r2SCAN with HSE06 band edges run on wurtzite BeO, Co_i center (remark: a lower state may be missing; less sure for a partly filled d or f shell; an unsure finite-size correction; a charge may not be stable; the host's gap may be too narrow) finished: (-2/-3) CTL above the VBM = 8.87 eV, (-2/-3) CTL below the CBM = 0.70 eV
r2SCAN+rVV10 run on a 6-layer stack of H-MoTe2 in AbA BcB AbA BcB AbA BcB stacking, sites lettered from the bottom, anions in capitals (remark: not checked against measurements) finished: average electrostatic potential at the atoms of layer 5 relative to those of layer 4 (layers numbered from the bottom) = 47.9 mV, sheet density of electrons donated by layer 4 to layer 5 above = -1.60 ×10¹² cm⁻², average electrostatic potential at the atoms of layer 6 relative to those of layer 5 (layers numbered from the bottom) = -55.1 mV, sheet density of electrons donated by layer 5 to layer 6 above = 1.64 ×10¹² cm⁻²
DFT-PBEsol run on polar o-phase of HfO2 (space group Pca2_1) doped with V at 12.5% of cation sites and charge-balanced by vacancies on 3.12% of cation sites, zero stress, one Hf27V4O64 SQS supercell, best unconstrained minimum-energy path found for switching 32 f.u. (remark: not checked against measurements) finished: polarization switching barrier = 38.0 meV per formula unit
LC-ωPBE-D3(BJ)/SMD//B3LYP-D4 with no outer waters run on the aqueous equilibrium [CrF2(H2O)4]⁺ + F⁻ ⇌ [CrF3(H2O)3] + H2O (remark: the same calculation in ωB97M-V/SMD missed its lab check; the method's mean absolute error on like measurements is 8.8 log units; a structure keeps a stray imaginary mode) finished: log₁₀ K_bind (25 °C) = 16.4
PBEsol on r2SCAN+rVV10 geometries run on Nd-for-Al substitution at the (10-10) 180° domain wall of wurtzite-structure AlN, IDB*-type inversion domain wall (zigzag), defect in the 0 charge state, areal defect density 1/93 Å⁻² (remark: not checked against measurements) finished: energy of attraction between the defect and the domain wall (negative if they repel) = 0.034 eV, absolute value of the defect energy difference between the two domains = 0.000 eV
DFT-r2SCAN run on SiC [P6_3mc, hexagonal], N on C's site at the C core of the basal 90° Shockley partial, 4H polytype, Burgers vector 1/3⟨1-100⟩, line along ⟨11-20⟩, glide plane (0001), core structure: glide set, with the double-period reconstruction, one defect per 12.3 Å of line (remark: not checked against measurements) finished: charge transition level ε(+1/0) at the dislocation core, relative to the bulk VBM = 1.27 eV, charge transition level ε(0/-1) at the dislocation core, relative to the bulk VBM = 1.45 eV
scalar-relativistic r2SCAN run on iron–silver neutral-atom pair in isolation, lowest electronic state obtained, classical binary collision, repulsive part of the potential only, silver on iron at rest, incident energy in the lab frame (remark: not checked against measurements) finished: S_n at 293 eV = 537 eV Å², S_n at 879 eV = 996 eV Å², S_n at 2932 eV = 1840 eV Å², S_n at 8795 eV = 2980 eV Å²
HSE06 on r2SCAN geometries run on amorphous phase of InGaZnO4 (270 K/ps quench), Ga atom (bonded to 5 O; 2.47 Å from the defect) at interstitial H (charge -1; as a hydroxyl; nearest metals Ga at 2.5 Å, Ga at 2.6 Å, Zn at 2.6 Å, Ga at 2.8 Å and Zn at 2.9 Å) (remark: such values missed their lab check; a learned potential made the glass; it may ionize in a larger cell; metals trap two of the electrons, and in HSE06 such forms are almost never as stable as charge +1) finished: ⁷¹Ga quadrupolar coupling constant C_Q = -16.1 MHz
ωB97M-V/SMD//B3LYP-D4 run on the aqueous cleavage of the Ge-H bond of GeH(GeH3)(OH)-H (a cluster model of germanium) by F⁻, 3 further explicit waters, etchant at 1 mol/L, associative path (remark: this method missed its lab check) finished: relative Gibbs energy of the pre-reactive complex (25 °C, separated reactants as zero) = 28.3 kJ mol⁻¹, ΔG‡(TS1) vs. separated reactants (Ge–F formation, 25 °C) = 101.8 kJ mol⁻¹, ΔG for forming the first intermediate, an adduct, from the separate reactants at 25 °C = 62.3 kJ mol⁻¹, Gibbs free energy of the second intermediate (bond cleaved, new group on the central atom) relative to the separated reactants at 25 °C = 141.7 kJ mol⁻¹, Gibbs free energy of the product complex relative to the separated reactants at 25 °C = 27.0 kJ mol⁻¹
ωB97M-V with measured sublimation enthalpies run on the reaction MoBr4(g) + 2 CH3CH(CH3)OH(g) → Mo(s) + 2 CH3C(CH3)O(g) + 4 HBr(g) (remark: this method missed its lab check) finished: enthalpy change of the reaction at 298 K = 0.90 eV
DFT-PBEsol run on o-HfO2 [Pca2_1, orthorhombic], B_i center, lowest-energy structure on the migration pathway (remark: a rival form or path lies close; not checked against measurements) finished: min eig(P_ij), elastic dipole tensor, q = -1, E_F − E_VBM = 0 (positive for expansion) = -1.4 eV, intermediate principal value of the elastic dipole tensor (positive = expansive) for charge state -1, Fermi level at the VBM = 10.0 eV, P_1 in the -1 charge state for E_F = E_v (elastic dipole principal values ordered P_1 ≥ P_2 ≥ P_3, positive for dilatation of the crystal) = 19.0 eV
DFT-r2SCAN run on diamond cubic Si, Sn_Si-H_i pair, μ_tot(q = 0) = 1 μB, μ_tot(q = -1) = 0 μB (remark: one charge is never the lowest (negative U); from an extrapolated curve; such barriers missed their lab check, and real ones can be far lower) finished: height of the crossing point above the initial-state minimum in the configuration coordinate diagram, electron capture at q = 0 = 0.28 eV, classical barrier for hole capture at charge state -1 (configuration-coordinate diagram) = 0.43 eV
DFT-HSE06 run on wurtzite BeO containing 33.3 at.% zinc relative to total cations, zero stress, one Be32Zn16O48 special quasirandom structure (SQS), single-domain (remark: not checked against measurements) finished: piezoelectric tensor component e33 = 0.54 C/m2, piezoelectric tensor component e31 = -0.33 C/m2, piezoelectric tensor component e15 = -0.19 C/m2, thin-film piezoelectric stress constant e31,f (clamped) = -0.51 C/m2
ωB97M-V//ωB97X-D3(BJ) run on gas-phase dissociation LaH(vinyl)2⁺ (rearranged) → La(vinyl)2 + H⁺ (remark: not checked against measurements) finished: energy of dissociation at 0 K = 11.48 eV
harmonic transition-state theory on rev-vdW-DF2 run on dissociation of BHN(C(CH3)(NCH3))(CH3)* into Me-amd* and BH* on Ir(111), Me-amd: N,N'-dimethylacetamidinate (remark: this method missed its lab check on barriers) finished: log10 of the forward rate constant in s⁻¹ at 200 °C = 8.2, log10 of the forward rate constant in s⁻¹ at 300 °C = 9.4, log10 of the forward rate constant in s⁻¹ at 400 °C = 10.2, log10 k_b (s⁻¹ per site, unit coverages) at 300 °C = 8.5
optB88-vdW//rev-vdW-DF2 run on CH3C(O)NCH2(ads) on Rh(111) (remark: the same calculation in rev-vdW-DF2 missed its lab check on binding energies) finished: adsorption free energy in the harmonic approximation at 200 °C and 10 Pa = -0.94 eV, adsorption free energy in the harmonic approximation at 300 °C and 10 Pa = -0.64 eV, adsorption free energy in the harmonic approximation at 400 °C and 10 Pa = -0.34 eV